1. LiFeI4 (space group P-42c): r2SCAN+U largest atomic moment 3.85 μB, magnetisation 0.00 T, lead of parallel spins over the best other order -8 meV per magnetic atom
2. Cs<sub>2</sub>CrSe<sub>2</sub> (space group Cmcm, no. 63): DFT-PBE largest atomic moment 3.28 μB, magnetisation 0.00 T, lead of parallel spins over the best other order -101 meV per magnetic atom
3. SrReO<sub>3</sub> (space group Pm-3m, no. 221): DFT-HSE06 largest atomic moment 1.28 μB, magnetisation 0.00 T
4. MnCrTe2I (space group Pnma): r2SCAN+rVV10 largest atomic moment 4.45 μB, magnetisation 0.67 T, lead of parallel spins over the best other order 31 meV per magnetic atom
5. WCl<sub>4</sub> (space group Fdd2, no. 43): r2SCAN+U+rVV10 largest atomic moment 1.14 μB, magnetisation 0.00 T, lead of parallel spins over the best other order -23 meV per magnetic atom
6. Sm<sub>2</sub>MgCoO<sub>6</sub> (space group P2<sub>1</sub>/c, no. 14): r2SCAN+U (remark: 4f moments left out) largest atomic moment 0.97 μB, magnetisation 0.00 T, lead of parallel spins over the best other order -1 meV per magnetic atom
7. LiCuNbO<sub>4</sub> (space group C2/c, no. 15): DFT (LDA) largest atomic moment 0.53 μB, magnetisation 0.00 T, lead of parallel spins over the best other order -15 meV per magnetic atom
8. Rb<sub>2</sub>AgCuF<sub>6</sub> (space group P4/mbm, no. 127): DFT-r2SCAN largest atomic moment 0.71 μB, magnetisation 0.00 T, size of the spin polarisation at Fermi level 0.0 %, lead of parallel spins over the best other order -21 meV per magnetic atom